DFT results

r²SCAN predicts that substitutional N on the C site at the Si core of the vacancy Frank partial in SiC (P6$_{3}$mc, No. 186) (4H polytype, Burgers vector 1/4[0001], line along ⟨11-20⟩, fault plane (0001), lowest core structure found, one defect per 12.3 Å of line) has a d$_{NN}$(N) at the dislocation core, q = +1 of 1.82 Å, a Löwdin atomic charge of N at the dislocation core (defect charge state +1) of -0.87 e, a distance r from the core center, most stable site, charge state +1 of 3.9 Å and an excess Voronoi volume of its most stable site in the clean dislocation core, for charge state +1 of -6.8 %.